Task: estimate the DFT (PBE) result for the (110) surface of NbP (I41md) (3.5 Å film).
Answer: surface energy γ 2.08 J/m²

Task: estimate the DFT (PBE) result for a (110)-oriented MoGeSi surface (I4mm) (7.0 Å film).
Answer: surface energy γ 1.87 J/m²

Q: What does DFT (PBEsol) give for Ga replacing Si (site 1 of 2) in TaSiC₂ (P3m1) (1 in 8)?
A: The electronic DOS in a window of about ±0.4 eV centered on the Fermi energy is 0.220 states/eV per atom.

Q: What does DFT (PBEsol) give for a (010)-oriented silver copper sulfide surface (Pnma) (5.9 Å film)?
A: The E_vac − E_VBM is 5.37 eV.